## TiMoSTe₃ (No. 156), -2.25% axial strain along [0001] at fixed cross-section
LDA results
energy difference ΔE with respect to the unstrained lattice: 2.086 meV per atom
uniaxial normal stress (compression negative): -1.331 GPa

## wurtzite-stannite CZSiS, -1.2% isotropic strain within the (001) plane
PET-OMat-S (machine-learned potential) results
energy difference ΔE with respect to the unstrained lattice: 2.688 meV per atom
mean in-plane normal stress in the tension-positive convention: -1.977 GPa

## 6H-carborundum (No. 186), under uniaxial strain of -1.5% in the [0001] direction
non-SCC DFTB (tight binding) results
energy difference ΔE with respect to the unstrained lattice: 3.813 meV per atom
uniaxial normal stress (compression negative): -7.936 GPa

## La₄TeS₃O₄ (No. 8), +1% isotropic strain within the (100) plane
PBE results
energy difference ΔE with respect to the unstrained lattice: 1.511 meV per atom
mean in-plane normal stress in the tension-positive convention: 1.271 GPa

## InAlN₂ (No. 156), +1.5% axial strain along [0001] at fixed cross-section
PBEsol results
energy difference ΔE with respect to the unstrained lattice: 2.751 meV per atom
uniaxial normal stress (compression negative): 4.884 GPa

## ZrCl4 (P2/c), -2.4% uniaxial strain along [100]
PET-MAD-S 1.6+D3(BJ) (machine-learned potential) results
energy difference ΔE with respect to the unstrained lattice: 0.868 meV per atom
uniaxial normal stress (compression negative): -0.356 GPa

## BAs (P63/mmc), -1% biaxial strain in the (0001) plane
GFN1-xTB (tight binding) results
energy difference ΔE with respect to the unstrained lattice: 6.213 meV per atom
mean in-plane normal stress in the tension-positive convention: -6.010 GPa

## KSrHfBiO₆ (No. 216), +2.25% (001) biaxial strain, out-of-plane dimension fixed
PBEsol results
energy difference ΔE with respect to the unstrained lattice: 15.36 meV per atom
mean in-plane normal stress in the tension-positive convention: 7.539 GPa